DFT results

crystal, system, method, total net spin on gallium atoms [electrons], total net spin on nitrogen atoms [electrons], total net spin on silicon atoms [electrons]
GaN, "defect pair of the N self-interstitial and a Si-on-Ga substitution, net charge +1, electron spin 1/2, roughly Cs local symmetry", DD-PBE0 on HSE06 geometries, 0.03, 0.94, 0.03